Calculated properties

With r2SCAN, we obtain for a Zn atom (bonded to 5 O at 1.94 to 2.33 Å) in amorphous form of InGaZnO4 (pristine structure from quench run 5) (remark: such values missed their lab check; a learned potential made the glass) a ⁶⁷Zn NMR quadrupolar coupling parameter C_Q of -31.5 MHz and a η (EFG) of 0.24.